## BeCdSe2(110) surface [I-42d], 6.0 Å film
SCAN results
calculated smallest direct gap: 2.634 eV

## CoGeTe [Pbca], (001) surface, 5.5 Å film
HISS+SOC results
calculated smallest direct gap: 1.026 eV
experiment: bulk CoGeTe (orthorhombic, Pbca): band gap = 0.6 eV (approximate)

## Ca2CdAsBi(100) surface [Cmc2_1], 8.9 Å film
HISS+SOC results
calculated smallest direct gap: 0.590 eV

## SrGeSe3(001) surface [C2/m], 18.8 Å film
HSE06 hybrid DFT results
calculated smallest direct gap: 2.476 eV